DFT results

## CaAuIn₂(112) surface [#63]
r2SCAN+rVV10 results
surface formation energy: 0.95 J/m^2

## Mg₂MnPd₆ [#62]
DFT-r2SCAN results
shear modulus: 47 GPa
elastic modulus: 128 GPa